1. MgCd4S2Se3 (R3m), uniaxial strain ∥ [0001]: -4.5%: HSE06 theoretical smallest direct gap 1.927 eV, energy relative to the unstrained cell 11.27 meV/atom, uniaxial stress, positive in tension -2.862 GPa